Calculated properties

mBEEF run on trigonal Ba3OS2 (space group P-3m1, No. 164), uniaxial [1-100] strain of +2.4% finished: calculated smallest direct gap = 2.874 eV
HSE06 run on rhombohedral Li2TlAsI6 (space group R-3, No. 148) finished: calculated smallest direct gap = 2.694 eV, hole mass (harmonic mean over directions) = 0.536 m_e, shear modulus (Hill average) = 6.75 GPa, Young's modulus (Hill average) = 16.91 GPa, elastic constant C11 = 27.68 GPa, elastic constant C12 = 8.15 GPa